- amorphous Ta72Si18N10, melt-quenched: PBEsol (remark: a learned potential made the glass) shortest N–N nearest-neighbor distance 2.60 Å, minimum N–Si interatomic distance 2.72 Å, minimum N–Ta interatomic distance 2.01 Å, shortest Si–Si nearest-neighbor distance 2.35 Å, minimum Si–Ta interatomic distance 2.44 Å, shortest Ta–Ta nearest-neighbor distance 2.56 Å